c-boron arsenide, complex formed by carbon on the arsenic site and the hydrogen interstitial, charge state 0, C_3v symmetry by HSE06 at r2SCAN's lattice => H–C bond length at the defect (64-site supercell, single k-point) 1.223 Å
C in Fd-3m, Mg on C's site next to interstitial H, charge -1, Cs symmetry by RPBE at r2SCAN's lattice (remark: may depend on the cell's size and k-points) => H–C bond length at the defect 1.056 Å, Mg–H bond length at the defect 1.539 Å